Calculated properties

Q: What does r2SCAN+rVV10 give for the etch step (*N)(*O)2Si(NH2) + H2O(g) → (*N)(*O)2Si(OH) + NH3(g) (H2O replacing NH2) on NH2/OH/NH-terminated a-Si2N2O (1.7, 3.4 and 3.4 groups/nm², respectively) (Si center, neighbors before reaction O (1.63 Å), O (1.64 Å), N (1.71 Å) and N (1.72 Å), scission of the 1.71 Å bond, 1.18 nm² cell) (remark: one patch of a glass that a learned potential made; one site of one small amorphous model; the surface is metastable, as it has a lower form)?
A: The barrier ZPE correction (referenced to the adsorbed initial state) is -0.09 eV, the vibrational zero-point correction to the saddle-point energy relative to the infinitely separated reactants is 0.05 eV and the ZPE correction to E_ads (before reaction) is 0.14 eV.

Task: estimate the r2SCAN+rVV10 result for the ligand transfer F* + GeCl4 → Cl* + GeFCl3, which hands Cl to a top Al atom (originally bonded to 4 F and 2 O) on glassy AlOF (lateral cell area of 1.39 nm²) (remark: one site of one small amorphous model; the starting site has a lower form).
Answer: ZPE correction to E_a (from the adsorbed state) -0.01 eV, change in zero-point energy from the separated reactants to the transition state 0.01 eV, zero-point energy correction to the pre-reaction adsorption energy 0.02 eV and ΔZPE of reaction (separated reactants → separated products) -0.01 eV

Q: What does r2SCAN+rVV10 give for the reaction Ge2H5* + H* → GeH2* + GeH4(g) (elimination from an adsorbed fragment; the group's GeH3 leaves with the other site's H, and its Ge atom bonds to that site) at two bonded surface atoms (Ge-Ge2H5 and Ge-H) on otherwise H-covered Si(110) (1.25 nm² cell) (remark: the saddle may be that of another motion)?
A: The ZPVE correction to the barrier is -0.07 eV.

Q: What does r2SCAN+rVV10 give for the reaction H* + H* → H2(g) (recombinative desorption) at two neighbouring top atoms (Ga-H and Ga-H) on H-covered Al0.5Ga0.5N(0001) (H on three top atoms in four, 1.02 nm² cell) (remark: one random arrangement of the alloy)?
A: The ZPVE correction to the barrier is -0.09 eV and the zero-point correction to the reaction energy to the separated products is -0.15 eV.